compound & symmetry & system & theory & result & measured \\
\hline
monoclinic AsTeI & P2_1/m, #11 & gap: HSE06, wavelength: 589, thickness: 500 & r2SCAN+D4 with independent particles and HSE06's gap & independent-particle electronic dielectric constant 13.61 & - \\
KAuTe2 & P4/mbm & gap: HSE06, wavelength: 589, thickness: 500 & r2SCAN+rVV10 with independent particles and HSE06's gap & independent-particle electronic dielectric constant 9.89 & - \\
tetragonal RaLiP & P4/nmm, #129 & - & r2SCAN+rVV10 with independent particles and HSE06's gap & independent-particle electronic dielectric constant 8.57; difference in optical absorption threshold between polarizations 0.57 eV; absorption coefficient at 589 nm 4.88 per μm & - \\
rhombohedral InCdAsS & R3m, #160 & - & r2SCAN+rVV10 with independent particles and r2SCAN+rVV10's gap & independent-particle electronic dielectric constant 8.81; difference in optical absorption threshold between polarizations 0.46 eV & - \\
orthorhombic arsenic(V) chloride & Pmmn, #59 & - & r2SCAN with independent particles and HSE06's gap & independent-particle electronic dielectric constant 3.17; difference in optical absorption threshold between polarizations 0.43 eV; maximum theoretical power conversion efficiency (PCE) of a solar absorber layer 500 nm thick 3.2 %; absorption coefficient at 589 nm 0.00 per μm & - \\
tetragonal BeCa2N2 & I4/mmm, #139 & - & an independent-particle absorption spectrum (r2SCAN, shifted to HSE06's gap) & independent-particle electronic dielectric constant 4.90; long-wavelength birefringence in the independent-particle approximation 0.229; n(0) (IPA) 2.21; difference in optical absorption threshold between polarizations 0.41 eV; calculated absorption onset offset E_onset − Eg 0.97 eV & - \\
tetragonal niobium oxide phosphate & - & - & r2SCAN with independent particles and HSE06's gap & independent-particle electronic dielectric constant 3.71; constringence 31.9; difference in optical absorption threshold between polarizations 0.01 eV; absorption coefficient at 589 nm 0.00 per μm & - \\
orthorhombic TaCu2RbS4 & Ama2, #40 & - & r2SCAN with independent particles and HSE06's gap & independent-particle electronic dielectric constant 5.13; constringence 11.7; difference in optical absorption threshold between polarizations 0.16 eV; maximum theoretical power conversion efficiency (PCE) of a solar absorber layer 500 nm thick 2.2 %; absorption coefficient at 589 nm 0.00 per μm & - \\
tetragonal VCs2OF5 & I4mm, #107 & gap: HSE06, wavelength: 589, thickness: 500 & PBEsol with independent particles and HSE06's gap & independent-particle electronic dielectric constant 2.67 & - \\
triclinic S3O8 & P1, #1 & gap: HSE06, wavelength: 589, thickness: 500 & r2SCAN+rVV10 with independent particles and HSE06's gap & independent-particle electronic dielectric constant 2.70 & - \\
trigonal TeSe & P3_121, #152 & - & r2SCAN with independent particles and optB86b-vdW's gap & independent-particle electronic dielectric constant 35.59; difference in optical absorption threshold between polarizations 0.24 eV & - \\
Wadsley–Roth Nb9O25P & I-4, #82 & - & r2SCAN with independent particles and HSE06's gap & independent-particle electronic dielectric constant 4.64; constringence 21.4; difference in optical absorption threshold between polarizations 0.09 eV; absorption coefficient at 589 nm 0.00 per μm & - \\
rhombohedral Ba2SbCl & R-3m, #166 & - & r2SCAN+rVV10 with independent particles and HSE06's gap & independent-particle electronic dielectric constant 6.43; difference in optical absorption threshold between polarizations 0.21 eV; absorption coefficient at 589 nm 11.64 per μm & - \\
monoclinic Mo2Sb3BO12 & C2/c, #15 & - & r2SCAN with independent particles and HSE06's gap & independent-particle electronic dielectric constant 5.22; constringence 17.1; difference in optical absorption threshold between polarizations 0.08 eV; absorption coefficient at 589 nm 0.00 per μm & - \\
chalcopyrite zinc tin diphosphide & - & - & r2SCAN with independent particles and r2SCAN's gap & independent-particle electronic dielectric constant 10.84; difference in optical absorption threshold between polarizations 0.02 eV & electronic permittivity 8.08 (chalcopyrite, 300 K) \\
hexagonal SnTiRa2O6 & P6_3mc, #186 & - & r2SCAN with independent particles and G0W0's gap & independent-particle electronic dielectric constant 4.05; constringence 35.8; difference in optical absorption threshold between polarizations 0.05 eV; absorption coefficient at 230 nm 13.28 per μm & - \\